Simulation summary

fcc Ir (Fm-3m, no. 225), Nᵢ⁰, 27-atom cell
functional: GGA-PBE
density of states within about 0.4 eV of the Fermi energy: 0.892 states/eV per atom